Formula, Symmetry, Method, Result
Mn₂V, "I4/mmm, No. 139", DFT-PBE, mass density 7.73 g/cm^3; decomposition energy (negative if stable) 111 meV per atom; E_coh 4.48 eV per atom; DOS(EF) 1.21 per eV per atom
Mn₂Si₂Zr, "I4/mmm, No. 139", DFT-r2SCAN, atomic volume 14.5 Å3/atom